First-principles data

compound & space group & case & theory & work function [eV] \\
\hline
triclinic Mg6 Ni1 (21-1) surface & P-1 & non-spin-polarized & r²SCAN & 3.82 \\